r2SCAN gives hexagonal Be (space group P6_3/mmc, hexagonal) (tensile loading in the [10-10] direction, uniaxial stress state) a relative change in volume ΔV/V_0 under 15% tensile strain of 13.6 %, a relative change in volume ΔV/V_0 under 17.5% tensile strain of 15.7 %, a relative change in volume ΔV/V_0 under 20% tensile strain of 17.5 %, a relative change in volume ΔV/V_0 under 22.5% tensile strain of 19.2 %, a relative change in volume ΔV/V_0 under 25% tensile strain of 21.1 % and a relative change in volume ΔV/V_0 under 27.5% tensile strain of 22.8 %.